Computed values

At the HSE06 on r2SCAN geometries level, a Ga atom (neighbours O at 1.87, 1.89, 1.96, 1.97 and 2.03 Å; nearest metal Ga at 2.97 Å; 3.92 Å from the defect) at an O vacancy (charge +2; the missing O was bonded to 3 Ga; nearest metals Ga at 2.1 Å, Ga at 2.4 Å, Ga at 3.0 Å, Ga at 3.1 Å and Ga at 3.6 Å) in amorphous In-Ga-O with In:Ga = 1:5 (remark: such values missed their lab check; a learned potential made the glass; includes a lasting rearrangement of the glass) shows a NQCC C_Q for Ga-71 of -14.0 MHz and an asymmetry parameter of the nuclear quadrupole interaction of 0.74.

According to LAK on r2SCAN geometries, a Ga atom (bonded to 5 O at 1.90 to 2.19 Å) in amorphous-phase Ga₂O₃ (defect-free quenched configuration #7) (remark: such values missed their lab check; a learned potential made the glass) has a NQCC C_Q for Ga-71 of 5.1 MHz.

According to HSE06 on r2SCAN geometries, a Ga atom (with a share of the trapped electrons; neighbours O at 1.83, 1.85 and 1.85 Å; nearest metal In at 2.79 Å; 1.63 Å from the defect) at an O vacancy with one H 4.3 Å away (charge -1; as H on metal; the missing O was bonded to 1 In and 2 Ga; the metals nearest to the vacant site are Ga at 1.6 Å, Ga at 1.7 Å, In at 1.8 Å, Ga at 2.7 Å and Ga at 4.2 Å) in amorphous In-Ga-O with In:Ga = 1:1 (remark: such values missed their lab check; a learned potential made the glass; metals trap two of the electrons, and in HSE06 such forms are almost never as stable as charge +1; the sign means little, as η is near 1) has a NQCC C_Q for Ga-71 of 12.7 MHz and an asymmetry parameter of the nuclear quadrupole interaction of 0.88.

At the r²SCAN level, a Ga atom (bonded to 4 O; 3.94 Å from the defect) (the lower in coupling of 2 such) at an O vacancy (charge +2; the missing O was bonded to 3 Ga; nearest metals Ga at 2.1 Å, Ga at 2.6 Å, Ga at 2.7 Å, Ga at 2.9 Å and Ga at 3.8 Å) in amorphous Ga-Zn oxide (Ga:Zn = 5:1) (remark: such values missed their lab check; a learned potential made the glass; includes a lasting rearrangement of the glass) shows a NQCC C_Q for Ga-71 of 15.0 MHz and an asymmetry parameter of the nuclear quadrupole interaction of 0.65.

At the r²SCAN level, a Ga atom (with a share of the trapped electrons; neighbours O at 1.87, 1.89 and 1.90 Å; nearest metal Ga at 2.59 Å; 1.54 Å from the defect) at an O vacancy (charge 0; the missing O was bonded to 2 Ga and 1 Zn; nearest metals Ga at 1.5 Å, Ga at 1.6 Å, Zn at 2.2 Å, Zn at 3.6 Å and Zn at 3.6 Å) in a-In–Ga–Zn–O with cation ratio In:Ga:Zn = 1:4:1 (remark: such values missed their lab check; a learned potential made the glass) shows a NQCC C_Q for Ga-71 of 19.2 MHz and an asymmetry parameter of the nuclear quadrupole interaction of 0.62.

According to HSE06 on r2SCAN geometries, a Ga atom (bonded to 4 O; 3.79 Å from the defect) at an O vacancy (charge 0; the missing O was bonded to 2 In and 2 Ga; nearest metals Ga at 1.5 Å, In at 1.8 Å, In at 2.2 Å, Ga at 2.5 Å and Ga at 3.7 Å) in amorphous In-Ga-O with In:Ga = 1:2 (remark: such values missed their lab check; a learned potential made the glass; the sign means little, as η is near 1) has a NQCC C_Q for Ga-71 of -15.4 MHz.

At the HSE06 on r2SCAN geometries level, a Ga atom (bonded to 5 O; 3.85 Å from the defect) at an O vacancy (charge 0; the missing O was bonded to 2 Ga and 1 Zn; nearest metals Ga at 1.4 Å, Ga at 1.5 Å, Zn at 2.1 Å, Zn at 3.1 Å and Ga at 3.1 Å) in amorphous Ga-Zn-O with Ga:Zn = 2:1 (remark: such values missed their lab check; a learned potential made the glass) shows a NQCC C_Q for Ga-71 of 15.1 MHz.

At the HSE06 on r2SCAN geometries level, a Ga atom (bonded to 4 O; 2.46 Å from the defect) at interstitial H (charge -1; as a hydroxyl; nearest metals Zn at 2.2 Å, Ga at 2.5 Å, Zn at 2.5 Å, Zn at 2.7 Å and Ga at 3.0 Å) in amorphous Ga-Zn oxide (Ga:Zn = 1:1) (remark: such values missed their lab check; a learned potential made the glass; metals trap two of the electrons) shows a NQCC C_Q for Ga-71 of 15.3 MHz.

According to r²SCAN, a Ga atom (bonded to 4 O; 2.44 Å from the defect) at interstitial H (charge +1; as a hydroxyl; nearest metals Ga at 2.3 Å, Zn at 2.4 Å, Ga at 2.4 Å, Ga at 2.6 Å and Zn at 2.7 Å) in amorphous Ga-Zn-O with Ga:Zn = 1:2 (remark: such values missed their lab check; a learned potential made the glass; the sign means little, as η is near 1) has a NQCC C_Q for Ga-71 of 12.5 MHz and an asymmetry parameter of the nuclear quadrupole interaction of 0.94.

According to LAK on r2SCAN geometries, a Ga atom (bonded to 4 O; 3.64 Å from the defect) at an O vacancy (charge +2; the missing O was bonded to 3 In; nearest metals In at 2.2 Å, In at 2.4 Å, In at 2.7 Å, Ga at 2.8 Å and Zn at 3.3 Å) in amorphous In-Ga-Zn oxide (In:Ga:Zn = 2:3:1) (remark: such values missed their lab check; a learned potential made the glass) has a NQCC C_Q for Ga-71 of -13.4 MHz.

According to LAK on r2SCAN geometries, a Ga atom (bonded to 4 O; 3.78 Å from the defect) at an O vacancy holding one H (charge -1; as H on metal; the missing O was bonded to 1 In, 1 Ga and 1 Zn; nearest metals Ga at 1.7 Å, Zn at 1.7 Å, In at 2.4 Å, Ga at 2.6 Å and In at 2.9 Å) in amorphous InGaZnO4 (remark: such values missed their lab check; a learned potential made the glass; it may ionize in a larger cell; metals trap two of the electrons, and in HSE06 such forms are almost never as stable as charge +1) has a NQCC C_Q for Ga-71 of 30.9 MHz.

At the HSE06 on r2SCAN geometries level, a Ga atom (bonded to 4 O; 3.75 Å from the defect) at an O vacancy holding one H (charge +1; as H on metal; the missing O was bonded to 4 Zn; nearest metals Zn at 2.0 Å, Zn at 2.0 Å, Zn at 2.9 Å, Zn at 2.9 Å and Zn at 3.3 Å) in a-In–Ga–Zn–O with cation ratio In:Ga:Zn = 1:3:6 (remark: such values missed their lab check; a learned potential made the glass) shows a NQCC C_Q for Ga-71 of 19.2 MHz.